Computed values

monoclinic SnTiO₃(010) surface [P2₁/m], 3.7 Å thick film by HSE06 => electron affinity 2.6 eV